DFT results

formula  symmetry  method  result
TlAgRhF6  P312  r2SCAN  in-plane (ab) hole effective mass 16 m_0; hole effective mass along [001] 34 m_0
CaAg2F6  P-1, triclinic  r2SCAN+rVV10  hole mass along the a-axis 2.4 m_0